Calculations on a film with its surfaces parallel to the (10$\bar{1}$0) planes of Zr$_{6}$AlAs$_{2}$ (thickness ≈ 13 Å, indices referred to the ordered cell, Ti substituted for the outermost Zr) with HISS yield a near-Fermi-level density of states (DOS, window half-width ≈ 0.2 eV) of 0.343 states/eV per atom, a spin polarization ratio near the Fermi energy of 3.97 % and a maximum local spin moment of 1.473 μB. Calculations on a film with its surfaces parallel to the (100) planes of BaTiNiAs$_{2}$ (approximately 12 Å thick, with Hf on the outermost Ti sites) with PBEsol yield a near-Fermi-level density of states (DOS, window half-width ≈ 0.2 eV) of 0.388 states/eV per atom, a spin polarization ratio near the Fermi energy of 19.21 % and a maximum local spin moment of 0.169 μB. Calculations on the (100) surface of Mn2Ga5 [P4/mbm] (8.7 Å film) with HSE06 yield a near-Fermi-level density of states (DOS, window half-width ≈ 0.2 eV) of 0.428 states/eV per atom, a spin polarization ratio near the Fermi energy of -20.49 % and a maximum local spin moment of 4.068 μB. With vdW-DF3-opt2, we obtain for a (100) slab of tetragonal MgY$_{2}$Ga$_{2}$ [P4/mbm] (film thickness 11.0 Å) a near-Fermi-level density of states (DOS, window half-width ≈ 0.2 eV) of 0.870 states/eV per atom.